Computed values

| Compound | Space group | System | Functional | Remark | Result |
|---|---|---|---|---|---|
| TiZr3HfN5 | I4mm | - | DFT-LDA | - | density of states within about 0.4 eV of the Fermi level 0.370 states/eV per atom |
| V2W | I4/mmm | neutral O interstitial, 27-atom cell | r²SCAN+D3(BJ)-ATM | - | density of states within about 0.4 eV of the Fermi level 0.909 states/eV per atom |
| Nb2Ta2HfC5 | C2/m | N on the C site (next to 1 Hf, 2 Nb and 3 Ta), 1/15 substitution | DFT (PBEsol) | - | density of states within about 0.4 eV of the Fermi level 0.308 states/eV per atom |
| ZnMgCaBa | F-43m | neutral interstitial C atom, 32-atom supercell | hybrid DFT (HSE06) | - | density of states within about 0.4 eV of the Fermi level 0.705 states/eV per atom |
| FeSc2S4 | I4_1/amd | - | rVV10 | - | density of states within about 0.4 eV of the Fermi level 0.465 states/eV per atom; spin polarisation near the Fermi level -92.82 %; largest spin moment on one atom 3.183 μB |
| 5H-CaAlSi | P-6m2 | - | DFT-LDA | - | density of states within about 0.4 eV of the Fermi level 0.352 states/eV per atom |
| ZrHf4N4 | I4/m | Ti on the Hf site, 1/16 substitution | DFT (PBEsol) | - | density of states within about 0.4 eV of the Fermi level 0.382 states/eV per atom |
| Ruddlesden-Popper Sr3Fe2O6 | I4/mmm | Mn substituting for Fe, 1 in 8 | DFT (PBEsol) | not the ground state | density of states within about 0.4 eV of the Fermi level 0.411 states/eV per atom; spin polarisation near the Fermi level -55.72 %; net spin moment of the cell 31.18 μB; largest spin moment on one atom 3.272 μB |
| MnFeCo2 | P4/mmm | - | r²SCAN+rVV10 | - | density of states within about 0.4 eV of the Fermi level 0.499 states/eV per atom; spin polarisation near the Fermi level 22.57 %; largest spin moment on one atom 3.166 μB |
| Zn4AuIr2 | Cmmm | neutral vacant Ir site, 28-atom supercell | DFT (r2SCAN) | - | density of states within about 0.4 eV of the Fermi level 0.275 states/eV per atom |
| Ta7Se12 | C2/m | - | MGGAC | - | density of states within about 0.4 eV of the Fermi level 0.469 states/eV per atom |
| ZnNi4U | F-43m | - | hybrid DFT (HSE06) | - | density of states within about 0.4 eV of the Fermi level 0.668 states/eV per atom |
| cubic Laves phase Ir2Yb | - | neutral vacant Ir site, 24-atom supercell | hybrid DFT (HSE06) | - | density of states within about 0.4 eV of the Fermi level 0.478 states/eV per atom |
| Pt2Al | Pnma | - | DFT (r2SCAN) | - | density of states within about 0.4 eV of the Fermi level 0.348 states/eV per atom |
| NiIrSi4 | R-3m | - | DFT (PBEsol) | - | density of states within about 0.4 eV of the Fermi level 0.252 states/eV per atom |
| NiCu4 | I4/mmm | - | HISS | - | density of states within about 0.4 eV of the Fermi level 0.294 states/eV per atom |
| W2NbTiN4 | Amm2 | - | DFT (r2SCAN) | - | density of states within about 0.4 eV of the Fermi level 0.273 states/eV per atom |
| L12 PtNi3 | Pm-3m | Au substituting for Pt, 1 in 8 | DFT-LDA | - | density of states within about 0.4 eV of the Fermi level 1.640 states/eV per atom; spin polarisation near the Fermi level -43.30 %; net spin moment of the cell 16.75 μB; largest spin moment on one atom 0.605 μB |
| PdTa | P4/nmm | Pb on the Ta site, 1/16 substitution | DFT (r2SCAN) | - | density of states within about 0.4 eV of the Fermi level 0.485 states/eV per atom |
| Cu2ScSi | Cmcm | neutral vacant Si site, 32-atom supercell | DFT (r2SCAN) | - | density of states within about 0.4 eV of the Fermi level 0.416 states/eV per atom |
| BiTi2Hf | P2_1/m | - | DFT (r2SCAN) | - | density of states within about 0.4 eV of the Fermi level 0.741 states/eV per atom |
| InZr2Mg | P4/mmm | Sn on the In site, 1/8 substitution | DFT-LDA | - | density of states within about 0.4 eV of the Fermi level 0.834 states/eV per atom |
| CaPt2AuO6 | C2/m | B substituting for O (3-fold site), 1 in 18 | DFT (r2SCAN) | - | density of states within about 0.4 eV of the Fermi level 0.196 states/eV per atom |
| Ti2ZrN3 | I4/mmm | neutral vacant Zr site, 30-atom supercell | DFT (PBEsol) | - | density of states within about 0.4 eV of the Fermi level 0.336 states/eV per atom |
| In8PdCa2 | P4/mmm | Ti on the Ca site, doped with 25% titanium | HSE03 | - | density of states within about 0.4 eV of the Fermi level 0.375 states/eV per atom |
| ZnRh2 | I4/mmm | Mg on the Zn site, 1/9 substitution | DFT (PBEsol) | - | density of states within about 0.4 eV of the Fermi level 1.144 states/eV per atom |
| Pd4Si | Fdd2 | Ge on the Si site, doped with 25% germanium | r²SCAN-L | - | density of states within about 0.4 eV of the Fermi level 0.467 states/eV per atom |
| CuAgCdMg | F222 | - | DFT-LDA | - | density of states within about 0.4 eV of the Fermi level 0.276 states/eV per atom |
| Zn2V9Si16 | P1 | small pair separation | DFT (r2SCAN) | - | density of states within about 0.4 eV of the Fermi level 0.439 states/eV per atom |
| Al3LaGe2 | P6_3/mmc | Si on the Al site (7-fold site), 1/18 substitution | DFT (PBEsol) | - | density of states within about 0.4 eV of the Fermi level 0.458 states/eV per atom |
| V2CS | P6_3/mmc | Cr on the vanadium site, 1/16 substitution | mBEEF | doubtful | density of states within about 0.4 eV of the Fermi level 0.607 states/eV per atom; spin polarisation near the Fermi level 3.98 %; net spin moment of the cell 2.864 μB; largest spin moment on one atom 2.314 μB |
| FeCoNi4 | Pmm2 | neutral Co vacancy, 36-atom cell | DFT (PBEsol) | - | density of states within about 0.4 eV of the Fermi level 1.132 states/eV per atom; spin polarisation near the Fermi level -54.57 %; net spin moment of the cell 39.25 μB; largest spin moment on one atom 2.717 μB |